[optB88-vdW//r2SCAN+rVV10] methylated a-SiO2 representing SiOCH, with surface densities of 2.8 nm⁻² for Si-CH3 and 1.4 nm⁻² for OH, bis(ethylcyclopentadienyl)ruthenium adsorbed on a full inhibitor layer of (diethylamino)trimethylsilane (bound by SiMe3(NEt2) + H* → SiC3H9* + C4H11N; 0.7 per nm²), 1.45 nm² cell (remark: not checked against measurements; one patch of a glass that a learned potential made; the slab may have a lower form): adsorption energy for molecular (undissociated) adsorption, negative if favorable = -1.08 eV
[LAK on r2SCAN geometries] non-crystalline InGaZnO4 formed by cooling at 3 kelvin per picosecond, O atom (bonded to 1 In, 1 Ga and 1 Zn at 1.83 to 2.06 Å), defect-free, quenched sample 5 (remark: such values missed their lab check; a learned potential made the glass): NQCC C_Q for ¹⁷O = 4.63 MHz
[r2SCAN+rVV10 on rev-vdW-DF2 geometries] clean monoclinic HfO2(001), ordered monolayer of the phosphonic acid C10H6F17O3P (R-PO(OH)2 → RPO3H* + H*, R = 1H,1H,2H,2H-perfluorodecyl, H* on a surface anion), 3.79 molecules per nm², 1 per cell (remark: not checked against measurements; includes a rearrangement of the surface): monolayer formation energy per molecule from the uncoated substrate and the vapor (negative values favorable) = -4.70 eV
[ωB97M-V//r2SCAN+rVV10] Si2Cl6 on an unpassivated Si(100) wafer surface, p(2×2) with buckled dimers, coverage 0.85 per nm², reacted: split into Si2Cl5 (on Si) and Cl (on Si), 1 Si-Cl bond opened (remark: the same calculation in r2SCAN+rVV10 missed its lab check; other products may be lower): reactive chemisorption energy, gas-phase reference (negative = exothermic) = -3.05 eV
[optB88-vdW//rev-vdW-DF2] Ru(C2H5)Cp(CO)2 adsorbed on Ru(10-11) (remark: the same calculation in rev-vdW-DF2 missed its lab check on binding energies; some starts fell apart, so it may be short-lived): harmonic Gibbs free energy of adsorption at 10 Pa and 200 °C = -1.65 eV, harmonic Gibbs free energy of adsorption at 10 Pa and 300 °C = -1.33 eV, harmonic Gibbs free energy of adsorption at 10 Pa and 400 °C = -1.01 eV
[transition-state theory on optB88-vdW//r2SCAN+rVV10] amorphous Si3N4 film surface with NH2 and NH site densities of 4.3 and 4.3 nm⁻², respectively, reaction Ru(dmbd)(CO)3 → Ru(dmbd)(CO)2* + CO (Ru(dmbd)(CO)3 = tricarbonyl(2,3-dimethylbutadiene)ruthenium) at a full inhibitor layer of acetylacetone (enol) (bound by Hacac + NH2* → C5H7O2* + NH3; 3.4 per nm²), 1.16 nm² cell, gas at 10 Pa (remark: not checked against measurements; a structure isn't fully relaxed; from a constrained structure, not a true saddle; its edge-sharing tetrahedra may be unusually reactive; one patch of a glass that a learned potential made; the final products' energy is unknown; the slab has a lower form; with estimated vibrations): base-10 logarithm of the per-site net rate in s⁻¹ at 150 °C, assuming no competing reactions = -83.7, base-10 logarithm of the per-site net rate in s⁻¹ at 250 °C, assuming no competing reactions = -67.8, base-10 logarithm of the per-site net rate in s⁻¹ at 350 °C, assuming no competing reactions = -56.9
[transition-state theory on optB88-vdW//r2SCAN+rVV10] pristine Mo(110), Mo(CO)6 adsorbed on a full inhibitor layer of methanethiol (bound by MeSH → CH3S* + ½ H2; 7.8 per nm²), less one molecule per cell,, 1.54 nm² cell, gas at 10 Pa (remark: not checked against measurements; with estimated vibrations): log10 of the equilibrium fractional coverage by the intact molecule at 250 °C, ignoring reactions = -7.5
[r2SCAN+rVV10//rev-vdW-DF2] the reaction TaI5* + Al* → TaI4* + AlI* on Al-terminated Al3Ta(110) (remark: this method puts whole depositions too far uphill; the surface itself rearranges): surface reaction energy ΔE, each adsorbate in its own cell = -0.89 eV